Simulation summary

compound, symmetry, theory, incompressibility [GPa]
Ca3Ni2Si4O14, C2/c, r2SCAN+U, 106